Computed values

We ran PBEsol on a neutral N interstitial in bcc Fe in Im-3m (32-atom cell, from the pure elements) and found that its formation energy is 0.2 eV.

When the orthorhombic SiO2(110) surface in C2221 (8.8 Å slab) is calculated with r²SCAN, the ionization potential is 7.3 eV. Measurements on SiO2 (amorphous) find an ionisation energy of 9.4 eV.

We ran PBEsol on S substituting for Sb in orthorhombic Al3SbAs2 in Imm2 (1 in every 5 substituted) and found that its lattice constant a is 4.090 Å, its lattice constant b is 12.34 Å, its lattice constant c is 5.768 Å, its mean distance from the doped site to its 4 nearest neighbours is 2.468 Å and its change in volume per atom is -2.569 %.

We ran SevenNet-0 (machine-learned potential) on hexagonal MoZrN2 in P-6m2 and found that its volume is 13 Å³ per atom.

When the monoclinic NaOH(010) surface (8.4 Å slab) is calculated with PBE, the ionization potential is 4.1 eV.

When the tetragonal ZrTaCN(110) surface in P4/mmm (9.0 Å slab) is calculated with PET-MAD-S 1.6 (machine-learned potential), the surface energy is 1.4 J/m².

When monoclinic ordered HfS0.5Se0.5Te in Cm is calculated with PBE+D3(BJ), the lattice constant a is 14.22 Å, the lattice constant b is 3.744 Å and the lattice constant c is 6.528 Å.

When Ge substituting for P in zinc-blende GaP in F-43m (6.25% Ge) is calculated with PBE, the lattice constant a is 5.522 Å, the mean distance from the doped site to its 4 nearest neighbours is 2.428 Å and the change in volume per atom is 0.872 %.

We ran PBE+D3(BJ) on a neutral N vacancy (site 4 of 4) in trigonal Ge3N4 in P31c (28-atom host supercell) (remark: doubtful) and found that its net spin moment of the cell is 0.285 μB and its largest spin moment on one atom is 0.034 μB.

When Al2GaAs3 in Imm2 is calculated with MACE-MPA-0 (machine-learned potential), the formation energy is -0.4 eV per atom.

We ran r²SCAN on N substituting for O (3-fold site) in monoclinic BiBaO3 in C2/m (16.7% N-doped) (remark: doubtful) and found that its lattice constant c is 6.193 Å.

We ran PBE on the rhombohedral Co2Fe3(0001) surface in R-3m (8.2 Å slab) and found that its density of states within about 0.2 eV of the Fermi level is 0.868 states/eV per atom, its spin polarisation near the Fermi level is -60.36 % and its largest spin moment on one atom is 2.652 μB.